Calculated properties

We ran r2SCAN on orthorhombic Cs2Ag2TiS4 (space group C222, No. 21) and found that its formation energy from the elements is -1.2 eV per atom. When MgGa2HfO6 (space group R3) is calculated with LDA (remark: doubtful: it includes the strain energy of another functional's geometry), the formation energy from the elements is -2.9 eV per atom. When hexagonal BaHOBr (space group P6_3mc, No. 186) is calculated with vdW-DF2, the formation energy from the elements is -2.3 eV per atom. We ran r2SCAN on rhombohedral Cd3In2O6 (space group R3m, No. 160) and found that its formation energy from the elements is -1.4 eV per atom. We ran r2SCAN on BaSrSn2N4 (space group I-4) and found that its formation energy from the elements is -0.5 eV per atom. When tetragonal ZrV5C6 (space group P4/mmm, No. 123) is calculated with PET-MAD-S 1.6 (machine-learned potential), the formation energy from the elements is -0.6 eV per atom. When NiP2O6 (space group C2/m) is calculated with HSE06, the formation energy from the elements is -2.0 eV per atom. When hexagonal Y3RuAl3Sn2 (space group P-62m, No. 189) is calculated with OFR2 (remark: doubtful: it includes the strain energy of another functional's geometry), the formation energy from the elements is -0.7 eV per atom. When Li2TiF6 (space group P-31m) is calculated with LAK, the formation energy from the elements is -3.6 eV per atom. When tetragonal ordered Zr0.5Ti0.5PdSi2 (space group P4mm, No. 99) is calculated with PBEsol, the formation energy from the elements is -0.7 eV per atom. We ran BEEF-vdW on TiRhCuAl (space group F-43m) and found that its formation energy from the elements is -0.6 eV per atom. When tetragonal ordered AlP0.4As0.4Sb0.2 (space group I-4m2, No. 119) is calculated with r2SCAN, the formation energy from the elements is -0.6 eV per atom.